Calculated properties

When ScTaB4 (space group Immm) is calculated with HISS, the volume is 9 Å³ per atom.
We ran r2SCAN meta-GGA on ZnLa3O (space group Pm-3m) and found that its lowest optical phonon at the zone centre (negative if imaginary) is 54.08 cm⁻¹.
We ran DFT (PBEsol) on Sc2ZrN2 (space group Immm) and found that its volume is 14 Å³ per atom.
We ran DFT (PBEsol) on Ti2ZnGe3 (space group Amm2) (under biaxial strain of -1% in the (100) plane) and found that its lowest optical phonon at the zone centre (negative if imaginary) is 95.93 cm⁻¹.
When InSnAs (space group F-43m) is calculated with PET-OMat-S (machine-learned potential) (remark: doubtful: the cell is unstable against strain in DFT), the elastic constant C11 is 52.25 GPa, the elastic constant C12 is 48.16 GPa and the elastic constant C44 is -9.50 GPa.
We ran DFT (PBEsol) on CaLi (space group Pm-3m) and found that its density of states within about 0.2 eV of the Fermi level is 0.938 states/eV per atom and its mean Fermi velocity is 5.272 10⁵ m/s.
We ran HSE06 hybrid DFT on ScInAlGaN4 (space group Cm) and found that its calculated band gap is 3.1 eV.
We ran PET-OMAD-S (machine-learned potential) on magnesium aluminate spinel (space group Fd-3m) (under biaxial strain of -2% in the (110) plane) and found that its mean lattice thermal conductivity at 300 K is 35.30 W/(m K) and its mean lattice thermal conductivity at 300 K with a single isotope of each element is 35.77 W/(m K). In experiments on unstrained MgAl2O4 (spinel, Fd-3m), the thermal conductivity is 0.15 W/(cm K) (single crystal, 298 K).
When Mo3SnS7Te (space group P3m1) (+0.5% [1-100] uniaxial strain) is calculated with r2SCAN+D3(BJ) (remark: without LO-TO splitting), the highest zone-center phonon is 447 cm⁻¹.
We ran DFT-LDA on B20 nickel monosilicide (space group P213) (-2.4% [111] uniaxial strain) and found that its density of states within about 0.2 eV of the Fermi level is 0.326 states/eV per atom, its energy relative to the unstrained cell is 4.217 meV/atom and its uniaxial stress, positive in tension is -4.761 GPa.
We ran AM05 on BaAl2Se4 (space group I422) (remark: doubtful: it includes the strain energy of another functional's geometry) and found that its formation energy is -1.3 eV per atom.
We ran rev-vdW-DF2 on ScZrRuAu (space group P4mm) and found that its density of states within about 0.2 eV of the Fermi level is 0.785 states/eV per atom.